Calculations on the reaction MoCl5 → MoCl4* + Cl* at a full inhibitor layer of butylphosphonic acid (bound by BuPO3H2 → PC4H10O3* + ½ H2; 4.8 per nm²), less one molecule per cell, on bare Pt(111) (1.67 nm² cell) with r2SCAN+rVV10 (remark: the reference layer relaxed to a lower form) yield a transition-state Bader charge of the reacting Pt atom of 0.04 e, a transition-state Bader charge of the reacting Mo atom of 2.00 e and a transition-state Bader charge of the reacting Cl atom of -0.49 e.